Within PBE0-D3(BJ), the gas-phase reaction InBr3(AsH3) → InBr3 + AsH3 is found to have a R(In-As_LG) in the reactant, LG = leaving group of 2.810 angstrom, an overall Wiberg-Mayer bond order between the leaving ligand and the rest of the complex of 0.47, a relaxed bond stiffness (inverse compliance) of the bond being cleaved of 45 N/m, a QTAIM charge of the leaving ligand in the reactant of 0.18 e and an electronic dissociation energy to frozen fragments of 79 kJ/mol.